First-principles data

When CH<sub>3</sub>OH(a) → CH<sub>3</sub>O(a) + H(a) on the Mo(110) surface with a preadsorbed chlorine density of 8.9 atoms/nm² (1.12 nm² cell) is calculated with rev-vdW-DF2, the O-H distance in the transition state (breaking bond) is 1.20 Å, the magnitude of the transition state's imaginary frequency (rigid slab) is 1135 cm-1, the net Bader charge on the adsorbate in the transition state is -0.33 e and the zero-point correction to the forward barrier is -0.14 eV. When the reaction H2O2* → OOH* + H* on Pt(111) is calculated with rev-vdW-DF2, the O-H distance in the transition state (breaking bond) is 1.46 Å, the magnitude of the transition state's imaginary frequency (rigid slab) is 664 cm-1, the net Bader charge on the adsorbate in the transition state is -0.08 e and the zero-point correction to the forward barrier is -0.15 eV.